## CaSrTe2 [R3m]
r2SCAN results
relative energy vs. the P4/mmm polymorph: 61.17 meV/atom

## Mg3BN3 [P4/mmm], started as Pmmm
AM05 results
relative energy vs. the P4/mmm polymorph: 0.00 meV/atom

## Mo2NiRu [Pmmm]
LDA results
remark: doubtful: it includes the strain energy of another functional's geometry
relative energy vs. the P4/mmm polymorph: 48.40 meV/atom

## TiGa [Cmcm]
PET-MAD-S 1.6 (machine-learned potential) results
relative energy vs. the P4/mmm polymorph: 28.64 meV/atom

## MgO2Zn [R-3m]
rigid-ion Morse (force field) results
relative energy vs. the P4/mmm polymorph: -2.31 meV/atom